Formula, Symmetry, Functional, Calculated E_gap [eV], experimental value
Ca3N2, C2/m, hybrid DFT (HSE06), 2.42, "Ca3N2 (α, anti-bixbyite, Ia-3): band gap = 1.55 eV"
Sb2OS2, P21/m, r²SCAN+D4, 0.60, -
Ti2O6Te, P21, hybrid DFT (HSE06), 3.71, -
TiZrPb2O6, R3m, DD-r²SCANH with spin-orbit coupling, 4.11, -